Calculated properties

crystal & symmetry & case & theory & remark & result \\
\hline
diamond cubic Si & Fd-3m & Sn on Si's site next to interstitial Ni, net spin 1 μB at charge +1 and 0 μB at charge 0 & DFT-r2SCAN & the pair isn't bound at some charges; one charge would lose its carrier to a band; depends on the cell's size; such barriers missed their lab check, and real ones can be far lower & classical thermal barrier for hole capture from the 1D configuration-coordinate model, starting charge state 0 0.06 eV; Marcus barrier for valence-band hole capture by the 0 charge state 0.06 eV \\
monoclinic HfO2 & P21/c & F on O's site next to Ti on Hf's site, on the O site with 3 Hf neighbours at a mean 2.08 Å, net spin 0 μB at charge +1 and 1 μB at charge 0, in a metastable form at charge 0 & DFT-r2SCAN & from an extrapolated curve; such barriers missed their lab check, and real ones can be far lower & ΔE$_{b}$ for electron capture, q = +1 (classical, from potential energy curves along the configuration coordinate) 0.13 eV \\